Computed values

According to PBEsol, orthorhombic Ni$_{5}$Al$_{3}$ (space group No. 65) (-1% biaxial strain in the (100) plane) has a N(E) within ~0.2 eV of E$_{F}$ of 0.457 states/eV per atom, a strain-induced change in total energy of 1.298 meV per atom and an average in-plane stress (σ$_{xx}$ + σ$_{yy}$)/2 (tensile > 0) of -1.992 GPa. According to r2SCAN, rhombohedral FeCo$_{3}$ (space group No. 166) has a N(E) within ~0.2 eV of E$_{F}$ of 0.706 states/eV per atom, a Fermi-surface average of v$_{F}$ of 4.163 10⁵ m/s, a spin polarization around the Fermi energy of -64.31 % and a highest spin magnetic moment among all atomic sites of 2.832 Bohr magnetons. According to rev-vdW-DF2, cubic Ca$_{3}$Y (space group No. 221) has a N(E) within ~0.2 eV of E$_{F}$ of 2.086 states/eV per atom and a Fermi-surface average of v$_{F}$ of 1.929 10⁵ m/s. According to SCAN+rVV10, antiperovskite Sc3AlC (space group Pm-3m) has a N(E) within ~0.2 eV of E$_{F}$ of 0.131 states/eV per atom. At the r2SCAN level, CaYC4 (space group Cmmm) (+3% uniaxial strain along [001]) shows a N(E) within ~0.2 eV of E$_{F}$ of 0.149 states/eV per atom, a strain-induced change in total energy of 5.978 meV per atom and a stress along the uniaxial loading direction (positive for tension) of 4.069 GPa. According to BEEF-vdW, tetragonal TiNbCoAl$_{5}$ (space group No. 123) has a N(E) within ~0.2 eV of E$_{F}$ of 0.686 states/eV per atom. According to r2SCAN, tetragonal TiNb$_{2}$CN$_{2}$ (space group No. 139) has a N(E) within ~0.2 eV of E$_{F}$ of 0.332 states/eV per atom. According to PBEsol, TiTa3Si2 (space group Fmm2) has a N(E) within ~0.2 eV of E$_{F}$ of 0.610 states/eV per atom, a Hill shear modulus of 130.4 GPa, a VRH-averaged elastic modulus E of 323.6 GPa, a (ρλ)_avg over directions of 14.00 10⁻¹⁶ Ω m², a Poisson's ratio (Voigt–Reuss–Hill average) of 0.241 and a polycrystalline longitudinal elastic wave velocity v$_{l}$ of 5.775 km/s. At the PBEsol level, hexagonal V$_{2}$NAs (space group No. 194) shows a N(E) within ~0.2 eV of E$_{F}$ of 0.721 states/eV per atom, a Hill shear modulus of 103.9 GPa, a VRH-averaged elastic modulus E of 270.1 GPa, an elastic stiffness coefficient c$_{11}$ of 336.1 GPa, an elastic stiffness coefficient c$_{12}$ of 150.2 GPa and an elastic stiffness coefficient c$_{13}$ of 170.0 GPa. According to HISS, Hf2Ag (space group I4/mmm) has a N(E) within ~0.2 eV of E$_{F}$ of 0.266 states/eV per atom and a Fermi-surface average of v$_{F}$ of 6.429 10⁵ m/s. At the r2SCAN level, hexagonal WNbS$_{4}$ (space group No. 187) shows a N(E) within ~0.2 eV of E$_{F}$ of 0.447 states/eV per atom. According to BLYP, rhombohedral Zr$_{3}$CN (space group No. 148) has a N(E) within ~0.2 eV of E$_{F}$ of 0.770 states/eV per atom. At the mTASK level, Sc3Zr (space group Cmmm) shows a N(E) within ~0.2 eV of E$_{F}$ of 1.465 states/eV per atom and a Fermi-surface average of v$_{F}$ of 2.268 10⁵ m/s. According to HISS, orthorhombic Ag$_{2}$In (space group No. 63) (-1.5% biaxial strain in the (001) plane) has a N(E) within ~0.2 eV of E$_{F}$ of 0.243 states/eV per atom, a strain-induced change in total energy of 2.986 meV per atom and an average in-plane stress (σ$_{xx}$ + σ$_{yy}$)/2 (tensile > 0) of -1.751 GPa. According to r2SCAN, cubic CrMn$_{2}$Ru (space group No. 225) has a N(E) within ~0.2 eV of E$_{F}$ of 0.921 states/eV per atom, a Fermi-surface average of v$_{F}$ of 2.447 10⁵ m/s, a spin polarization around the Fermi energy of 62.99 % and a highest spin magnetic moment among all atomic sites of 3.735 Bohr magnetons. At the LAK level, L12 TiCo3 (space group Pm-3m) (remark: doubtful) shows a N(E) within ~0.2 eV of E$_{F}$ of 0.719 states/eV per atom, a Fermi-surface average of v$_{F}$ of 2.893 10⁵ m/s, a spin polarization around the Fermi energy of -92.80 % and a highest spin magnetic moment among all atomic sites of 1.383 Bohr magnetons. According to HSE06, PtNi3Al4 (space group Cmmm) has a N(E) within ~0.2 eV of E$_{F}$ of 0.281 states/eV per atom, a Hill shear modulus of 50.40 GPa, a VRH-averaged elastic modulus E of 138.1 GPa, a Poisson's ratio (Voigt–Reuss–Hill average) of 0.370, a polycrystalline longitudinal elastic wave velocity v$_{l}$ of 5.527 km/s and a speed of sound (shear waves, polycrystal) of 2.510 km/s. According to HSE06, tetragonal BaPtGa (space group No. 129) has a N(E) within ~0.2 eV of E$_{F}$ of 0.592 states/eV per atom. According to PBEsol, tetragonal Pt$_{2}$AuLi$_{3}$ (space group No. 123) (at 3 GPa) has a N(E) within ~0.2 eV of E$_{F}$ of 0.324 states/eV per atom. At the SG4 level, tetragonal SrAg$_{2}$Ge$_{2}$ (space group No. 139) (on the lattice of SrNi2Ge2) shows a N(E) within ~0.2 eV of E$_{F}$ of 0.253 states/eV per atom. According to OFR2, HfTiAu2 (space group P4mm) has a N(E) within ~0.2 eV of E$_{F}$ of 0.508 states/eV per atom and a Fermi-surface average of v$_{F}$ of 4.435 10⁵ m/s. At the r2SCAN level, Ag2SnH6 (space group Fm-3m) shows a N(E) within ~0.2 eV of E$_{F}$ of 0.041 states/eV per atom. According to LDA, orthorhombic La$_{2}$AgCu (space group No. 38) has a N(E) within ~0.2 eV of E$_{F}$ of 0.905 states/eV per atom and a Fermi-surface average of v$_{F}$ of 2.680 10⁵ m/s. At the r2SCAN+SOC level, CsCdSb (space group P4/nmm) shows a N(E) within ~0.2 eV of E$_{F}$ of 0.077 states/eV per atom. According to PBEsol+SOC, CeAu2Al (space group Fm-3m) (on the lattice of CeAu2In) (remark: doubtful: the average over energy may be far from the value at the Fermi level itself, and can even change the other way) has a N(E) within ~0.2 eV of E$_{F}$ of 1.674 states/eV per atom. According to r2SCAN, monoclinic Ga$_{3}$AlN$_{3}$Sb (space group No. 8) has a N(E) within ~0.2 eV of E$_{F}$ of 0.026 states/eV per atom. At the LDA (VWN) level, tetragonal NiAg$_{2}$Si (space group No. 139) shows a N(E) within ~0.2 eV of E$_{F}$ of 0.440 states/eV per atom and a Fermi-surface average of v$_{F}$ of 6.361 10⁵ m/s. According to r2SCAN, monoclinic V$_{5}$Mo (space group No. 12) has a N(E) within ~0.2 eV of E$_{F}$ of 1.377 states/eV per atom. At the r2SCAN level, tetragonal Y$_{2}$LuAlO (space group No. 123) (at 5 GPa) shows a N(E) within ~0.2 eV of E$_{F}$ of 0.552 states/eV per atom. At the HSE06 level, cubic RuAu$_{3}$ (space group No. 221) (on the lattice of RuPt3) shows a N(E) within ~0.2 eV of E$_{F}$ of 0.798 states/eV per atom and a Fermi-surface average of v$_{F}$ of 3.834 10⁵ m/s. At the SOGGA11 level, Ta2HfW3 (space group Cmmm) (on the lattice of Ta2NbW3) shows a N(E) within ~0.2 eV of E$_{F}$ of 0.941 states/eV per atom. At the rev-vdW-DF2 level, FeAsS4 (space group C2/m) (remark: not the ground state) shows a N(E) within ~0.2 eV of E$_{F}$ of 0.455 states/eV per atom, a spin polarization around the Fermi energy of -92.33 % and a highest spin magnetic moment among all atomic sites of 1.017 Bohr magnetons.